{"compound": "trigonal In₂Al₂Si₁₁C₁₁O₆", "space_group": "P3m1, no. 156", "method": "r2SCAN+rVV10", "magnetic moment [μB/atom]": 0.0}
{"compound": "monoclinic CoGe (110)", "system": "spin polarization neglected", "method": "RPBE", "surface energy [J/m2]": 1.3}
{"compound": "Nb₂GaC MAX phase (10-10)", "space_group": "P6₃/mmc, no. 194", "method": "r2SCAN meta-GGA", "adsorption energy of whole H2O in r2SCAN [eV]": -0.79}
{"compound": "triclinic Na₃LiCd₄Al₄P₈", "space_group": "P1, no. 1", "system": "start: r²SCAN", "method": "GW (G₀W₀@r2SCAN)", "computed band gap [eV]": 2.5}
{"compound": "monoclinic Lu₂Hf₂O₇", "space_group": "C2/m, no. 12", "method": "HSE06 hybrid DFT", "formation energy [eV/atom]": -3.6}
{"compound": "rhombohedral Na₂H₃IO₆", "space_group": "R3, no. 146", "method": "r2SCAN+rVV10", "bulk modulus [GPa]": 49}
{"compound": "TmAgS2", "space_group": "I41md", "method": "HSE06 with spin-orbit coupling where it matters, at 300 K", "remark": "without spin-orbit coupling", "density-of-states mass of the holes in HSE06 [mₑ]": 1.83}
{"compound": "hexagonal B₁₇PN₁₈", "space_group": "P-6m2, no. 187", "method": "HSE06+D3", "volume [Å³/atom]": 10}